crystal  case  method  remark  gallium-71 quadrupolar coupling C_Q [MHz]
amorphous InGaZnO4 (cooled at 270 K/ps)  Ga atom (bonded to 5 O at 1.83 to 2.03 Å), defect-free, quenched sample 1  HSE06 on r2SCAN geometries  such values missed their lab check; a learned potential made the glass  -10.0